DFT results

With revPBE, we obtain for an ultrathin sheet of 1T-hafnium disulphide (4 layers) a CBM depth below vacuum of 5.09 eV.